DFT results

2×1-reconstructed (100) face of silicon with each row consisting of identically oriented NH2–Si–Si–H dimers, band of the Si-H stretch of SiH bonded to three Si (3 modes per cell) at the reacting site before the step N-H* + HfCl4 → N-HfCl3* + HCl, 1.2 nm² supercell / r2SCAN+rVV10 / min. harmonic freq. in the band 2122 cm⁻¹ / harmonic wavenumber of the highest mode in the band 2127 cm⁻¹
amorphous SiO2 surface with 4.1 OH groups per nm², band of the rock of CH3 bonded to N (mixed with the rock of CH3 bonded to C; the higher in wavenumber of 2 such; 2 modes per cell) at the reacting site after the step O-H* + O-Hf(NEtMe)3* → (O)2Hf(NEtMe)2* + HNEtMe (earlier: Hf(NEtMe)4 binds at O-H and loses NEtMe as HNEtMe), 1.5 nm² supercell / r2SCAN+rVV10 (remark: such values missed their lab check in r2SCAN+rVV10; one small patch, and a learned potential made the glass; the product may have lower forms) / min. harmonic freq. in the band 1239 cm⁻¹ / harmonic wavenumber of the highest mode in the band 1249 cm⁻¹ / ω_harm for an E-field along the surface normal 1248 cm⁻¹ / harmonic wavenumber for an electric field parallel to the surface 1242 cm⁻¹